Simulation summary

crystal & symmetry & case & theory & remark & result \\
\hline
IGZO (InGaZnO4) & P2/m & interstitial F atom, Ga and Zn ordered in rows, charge +2, spin 3/2, about Cs symmetry, nucleus: Ga with 5 O at 1.89 to 2.10 Å, 1.9 Å from the atom with the most spin & HSE06 & - & quadrupole coupling eQVzz/h of ⁶⁹Ga 10.9 MHz; field-gradient asymmetry η 0.07; net spin on the atom (in its Voronoi cell) -0.013 electrons; net s spin on the atom (in its PAW sphere) -0.006 electrons; net p spin on the atom (in its PAW sphere) -0.010 electrons \\
monoclinic gallium(III) oxide & - & Cr incorporated on the Ga sublattice, charge +1, spin 1, on the Ga site with 6 O at a mean 2.00 Å, about Cs symmetry, nucleus: Ga with 4 O at 1.82 to 1.89 Å, 3.32 Å from the atom with the most spin, mean of 2 alike & r2SCAN on HSE06 geometries & - & quadrupole coupling eQVzz/h of ⁶⁹Ga 22.6 MHz; net spin on the atom (in its Voronoi cell) 0.004 electrons \\
wurtzite GaN & P63mc & Cu on Ga's site, charge -1, spin 1/2, about Cs symmetry, nucleus: Ga with 4 N at 1.92 to 1.96 Å, 3.17 Å from the atom with the most spin, mean of 3 alike & PBEsol on HSE06 geometries & not a gapped ground state in this method & quadrupole coupling eQVzz/h of ⁶⁹Ga -9.96 MHz; net spin on the atom (in its Voronoi cell) 0.005 electrons \\